| compound | case | method | remark | result |
|---|---|---|---|---|
| Si vacancy with added 3 H near the interface of SiO2 on the polar faces of 4H-SiC | 3.2 Å from the SiO2/4H-SiC(0001) Si-face interface (interface 1), on the 4H-SiC side | TASK | one site in one model; the same calculation in HSE06 missed its lab check | ε(0/-1) − E_VBM, 4H-SiC 1.11 eV |
| Si dangling bond back-bonded to three C atoms near the Al2O3/4H-SiC(0001) interface | 0.9 Å from the Al2O3/4H-SiC(0001) Si-face interface (interface 1), on the 4H-SiC side | HSE06 | one site in one model; this method failed its lab check | ε(+1/0) − E_VBM, 4H-SiC 1.66 eV; (+1/0) level below EC of 4H-SiC 1.48 eV; E(+1/0) − EV, with EV of amorphous Al2O3 3.25 eV; EC − Et (+1/0, a-Al2O3) 2.18 eV; ε(0/-1) − E_VBM, 4H-SiC 2.52 eV; (0/-1) level below EC of 4H-SiC 0.61 eV |